Simulation summary

UMoSi in Pnma, No. 62, (210) slab; r²SCAN; surface formation energy: 2.07 J/m^2
ScCo3Zn9 in C2/m, No. 12, (010) slab; r²SCAN; surface formation energy: 1.47 J/m^2
Ba8Bi4O17 in Cm, No. 8, (40-1) slab; r²SCAN+rVV10 (remark: may be polar); surface formation energy: 0.78 J/m^2
V5Ga2C3 in R-3m, (0001) surface; GGA-PBEsol; surface formation energy: 2.47 J/m^2
YGa6 in P4/nbm, (211) surface; r²SCAN (remark: perhaps lowered by a distortion); surface formation energy: 0.85 J/m^2
CaPd4As2 in P42/mnm, No. 136, (201) slab; r²SCAN; surface formation energy: 1.08 J/m^2
Y2CuSb4 in P-4m2, No. 115, (001) slab; r²SCAN+rVV10; surface formation energy: 0.87 J/m^2
Ni19Ge12 in C2, (201) surface, no spin; r²SCAN; surface formation energy: 1.60 J/m^2